Calculated properties

r²SCAN+rVV10 run on film of hexagonal HfB2(10-11) on paraelectric BaAl2O4(0001) (remark: this method failed a lab check: work of separation) finished: work of separation per unit area = 1.99 J m-2